C2H5 on the (111) surface of iridium precovered with 7.8 CO species per nm², in-plane cell area 1.03 nm²; rev-vdW-DF2 (remark: the layer rearranges into a higher form than its reference, and a lower one may exist); shortest C–Ir bond length between adsorbate and surface: 2.15 angstrom; maximum C-H bond length within the adsorbate: 1.12 angstrom; adsorbate C–C bond length: 1.51 angstrom